{"formula": "BiNi₂AlO₆", "sg": "Pca2₁, No. 29", "xc": "r2SCAN+U+rVV10", "theoretical minimum vertical gap between the valence and conduction bands [eV]": 0.09}